Calculations on a (010)-oriented NbTa11 surface [Cmmm] (slab thickness = 13.9 Å) with HSE06 yield a calculated electronic band gap of 0.0 eV.

With HSE06+D3, we obtain for a two-dimensional structure of orthorhombic SiAs2 (1L) an energy of cleavage of 0.2 J m-2.

With HSEsol+SOC, we obtain for V5Ge [Cmmm] a density of states within about 0.2 eV of the Fermi energy of 0.537 states/eV per atom.

Calculations on a substitutional gold impurity at the nickel site (site 2 of 3) in Ni3Pt2Fe3Mn2 [P4mm] (16.7% Au doping) with LDA (remark: not the ground state) yield a density of states within about 0.4 eV of the Fermi energy of 1.177 states/eV per atom, a near-E_F spin polarization of -31.14 %, a net spin magnetic moment per cell of 34.78 μB and a largest on-site spin moment of 3.347 μB.

With PET-MAD-S 1.6 (machine-learned potential), we obtain for a (11-20)-oriented Ru5Mo3 surface [P-6m2] (slab thickness = 5.5 Å) a surface energy σ of 3.1 J m-2.

Calculations on neutral antimony on the arsenic site (site 2 of 3) in Al6As5Sb [R3] (relative to the pure elements, supercell of 48 atoms) with HSE06 yield a formation enthalpy of 0.8 eV.

With PBEsol, we obtain for Se substituting for S in a sheet of In2TeS (1 in 9) (remark: doubtful) an E_vac − E_VBM of 5.6 eV.

Calculations on a substitutional sulfur impurity at the carbon site in AlTaTiC [P-6m2] (substituted fraction x = 1/8) with r2SCAN+SOC yield a density of states within about 0.4 eV of the Fermi energy of 0.367 states/eV per atom.

Calculations on Ta substituting for In (site 2 of 3) in Pt3In2 [P63/mmc] (1 in 16) with MACE-MPA-0 (machine-learned potential) yield a ΔE_sub of 0.8 eV.

Calculations on a neutral Co-on-Rh antisite (site 1 of 2) in Ru2Rh3CoAl6 [I4/mmm] (24-atom cell) with r2SCAN-L (remark: doubtful) yield a density of states within about 0.4 eV of the Fermi energy of 0.305 states/eV per atom.

With MACE-MPA-0 (machine-learned potential), we obtain for Y4CoCuS2 [Pm] a mean atomic volume of 21 Å^3/atom.

Calculations on Mg2C [P-3m1] with rev-vdW-DF2 yield a density of states within about 0.4 eV of the Fermi energy of 0.315 states/eV per atom.

With PET-OMAD-S (machine-learned potential), we obtain for AlCdAsSe [R3m] a formation energy from the elements of -0.5 eV per atom.

With r2SCAN, we obtain for a neutral Ag-on-Pd antisite (next to 12 Pd) in Pd7Ag [Fm-3m] (32-atom cell) a density of states within about 0.4 eV of the Fermi energy of 1.265 states/eV per atom.

With vdW-DF2, we obtain for V4Mo5 [C2/m] a density of states within about 0.4 eV of the Fermi energy of 0.800 states/eV per atom.

With rMS-RPBEl, we obtain for W3V2Nb3 [Cmmm] a density of states within about 0.4 eV of the Fermi energy of 1.052 states/eV per atom and a mixing enthalpy with respect to Cmmm V5W3 and Cmmm Nb5W3 of 23.28 meV atom⁻¹.